formula; case; method; remark; maximum energy along the proposed reaction path, relative to the separately adsorbed reactants [eV]
*MoO2Br2 + *H → *MoO2Br + *HBr on Mo(111); -; r2SCAN+rVV10//rev-vdW-DF2; "the same calculation in rev-vdW-DF2 missed its lab check; probably too high; no saddle, and the path may rise further"; 2.55
the reaction Ru(cymene)* + O* → Ru(cyclo[C(CH(CH3)2)CHCHC(CH2)CHCH])* + OH* on Ru(0001); cymene: p-cymene; rev-vdW-DF2; "this method missed its lab check; no saddle, and the path may rise further"; 1.47
Langmuir–Hinshelwood step IrCl3* + AlH2* → AlH2Cl* + IrCl2* on Ir(111); -; RPBE//rev-vdW-DF2; "a bond is so stretched that an adsorbate may be little more than its pieces; no saddle, as the path falls straight to the products"; 0.42
AlH3Cl* + RuCl3* → RuHCl3* + AlH2Cl* step on the (100) surface of RuAl with Al termination; -; rev-vdW-DF2; "this method missed its lab check; a bond is so stretched that an adsorbate may be little more than its pieces; the barrier may be far too high, as the path may not begin at the reactant's lowest pose; no saddle was found on the path"; 0.82